{"compound": "Mn3Ni6InGa2", "space_group": "P-3m1", "method": "PET-OMat-S (machine-learned potential)", "remark": "without LO-TO splitting", "highest zone-center phonon [cm⁻¹]": 258}
{"compound": "Ga₃AlSr", "space_group": "I4̄m2", "method": "PBE", "density of states within about 0.4 eV of the Fermi level [states/eV per atom]": 0.276}
{"compound": "Ge₄BiSb₃Te₁₀", "space_group": "Pm", "method": "MACE-MPA-0 (machine-learned potential)", "formation energy [eV per atom]": -0.11}
{"compound": "NiPdFeMn (110)", "space_group": "Pmm2", "system": "thickness t = 6.4 Å", "method": "PBEsol", "theoretical band gap [eV]": 0.00}
{"compound": "tetradymite Bi₂Te₂S", "system": "nanosheet, 2L", "method": "optB88-vdW", "electron affinity [eV]": 4.82}
{"compound": "MoNbS₂Se₂", "space_group": "P6̄m2", "system": "neutral molybdenum on the niobium site, 24-atom supercell, elemental reference states", "method": "rev-vdW-DF2", "remark": "doubtful: it includes the strain energy of another functional's geometry", "formation energy [eV]": 0.51}
{"compound": "h-magnesium oxide (0001)", "space_group": "P6₃/mmc", "system": "thickness t = 12.7 Å", "method": "revPBE+D3", "electron affinity [eV]": 1.93, "lab value": "MgO (Fm-3m): electron affinity = 1 eV"}
{"compound": "alpha-tin (110)", "system": "9.3 Å thick hydrogen-passivated film", "method": "PBEsol", "ionization energy [eV]": 4.51}
{"compound": "titanium dioxide-II (010)", "system": "thickness t = 11.2 Å", "method": "HSE06", "ionization energy [eV]": 8.10, "lab value": "TiO2 (anatase, I41/amd): ionisation energy = 7.3 eV (valence band maximum relative to vacuum)"}
{"compound": "Cd₃SSeTe", "space_group": "Imm2", "method": "PET-OMAD-S (machine-learned potential)", "bulk modulus [GPa]": 49}
{"compound": "Ti₂CaSrO₆ (100)", "space_group": "I4̄2m", "system": "thickness t = 10.9 Å", "method": "PBE0", "theoretical smallest direct gap [eV]": 4.854}
{"compound": "Mo₂WNbSe₈", "space_group": "Pmm2", "method": "r2SCAN+D3(BJ)", "density of states within about 0.4 eV of the Fermi level [states/eV per atom]": 0.257}
{"compound": "ReMoS₄", "space_group": "P1̄", "system": "phosphorus incorporated on the sulfur sublattice (site 3 of 4), 1 in every 16 substituted", "method": "PBE+D3(BJ)", "substitution energy [eV]": 0.36}
{"compound": "SnTiCa₂O₆", "space_group": "R3", "method": "LDA", "remark": "doubtful: it includes the strain energy of another functional's geometry", "formation energy [eV per atom]": -3.01}
{"compound": "PtVSi (110)", "space_group": "F4̄3m", "system": "thickness t = 8.2 Å", "method": "PBE", "density of states within about 0.2 eV of the Fermi level [states/eV per atom]": 0.733, "spin polarisation near the Fermi level [%]": 34.50, "largest spin moment on one atom [μB]": 1.809}
{"compound": "InGaP2", "space_group": "P3m1", "system": "(11-20) surface, 8.0 Å film", "method": "PBE+D3(BJ)", "electron affinity [eV]": 3.73}
{"compound": "Zr₂TiHfO₈", "space_group": "P4̄2m", "system": "neutral oxygen vacancy (4-fold site), 24-atom supercell, elemental reference states", "method": "PBE", "formation energy [eV]": 5.55}
{"compound": "fluorite calcium fluoride (110)", "system": "thickness t = 9.4 Å", "method": "PBE", "electron affinity [eV]": 0.84}
{"compound": "SnMg₄GeSi₂N₈", "space_group": "P1", "system": "neutral silicon vacancy (site 1 of 2), 32-atom supercell, elemental reference states", "method": "PBEsol", "formation energy [eV]": 11.60}
{"compound": "wurtzite ZnSe", "space_group": "P63mc", "system": "(10-10) surface, 3.4 Å film", "method": "HSE06@PBE", "theoretical band gap [eV]": 3.30, "lab value": "bulk ZnSe (wurtzite, P63mc): band gap = 2.8 eV (300 K, direct)"}
{"compound": "beta-gallium oxide (100)", "system": "thickness t = 11.9 Å", "method": "PBEsol+D3", "remark": "doubtful: it includes the strain energy of another functional's geometry", "surface energy [J/m²]": 0.86}
{"compound": "Zr2Ga", "space_group": "I4/mcm", "method": "r2SCAN", "density of states within about 0.2 eV of the Fermi level [states/eV per atom]": 0.849}
{"compound": "Al₄NbTi (010)", "space_group": "Amm2", "system": "thickness t = 3.9 Å", "method": "PBEsol", "remark": "doubtful: it includes the strain energy of another functional's geometry", "surface energy [J/m²]": 2.10}
{"compound": "VNb₃C₂ (112̄0)", "space_group": "P3m1", "system": "thickness t = 9.3 Å", "method": "PBEsol", "theoretical band gap [eV]": 0.00}
{"compound": "SnNiLa₂O₆ (010)", "space_group": "P2₁/c", "system": "thickness t = 5.8 Å", "method": "PBE", "ionization energy [eV]": 4.48}
{"compound": "TiHfCN", "space_group": "P4/mmm", "method": "r2SCAN", "density of states within about 0.2 eV of the Fermi level [states/eV per atom]": 0.288, "mean Fermi velocity [10⁵ m/s]": 6.855}
{"compound": "lithium thiogallate (110)", "space_group": "I4̄2d", "system": "thickness t = 10.0 Å", "method": "PBE", "surface energy [J/m²]": 0.49}
{"compound": "zinc aluminate spinel", "method": "PBE0@PBE", "theoretical widest gap near the Fermi level [eV]": 6.706, "theoretical gap between filled and empty levels [eV]": 6.706}
{"compound": "NiPtCo₂Fe₂ (010)", "space_group": "Amm2", "system": "thickness t = 5.5 Å", "method": "PBEsol", "mean distance to the nearest neighbour [Å]": 2.467, "distance between the film's outermost nuclei [Å]": 3.701, "shortest distance between two atoms [Å]": 2.416}
{"compound": "CdAgLi₂", "space_group": "F4̄3m", "method": "SevenNet-0 (machine-learned potential)", "lowest optical phonon at the zone centre (negative if imaginary) [cm⁻¹]": 96.21}
{"compound": "cubic strontium fluoride", "space_group": "Fm3̄m", "system": "oxygen incorporated on the fluorine sublattice, 1 in every 16 substituted", "method": "r2SCAN", "lattice constant a [Å]": 5.808, "mean distance from the doped site to its 4 nearest neighbours [Å]": 2.533, "change in volume per atom [%]": 0.581}
{"compound": "orthorhombic ditungsten carbide (010)", "system": "thickness t = 12.1 Å", "method": "r2SCAN", "density of states within about 0.2 eV of the Fermi level [states/eV per atom]": 0.498}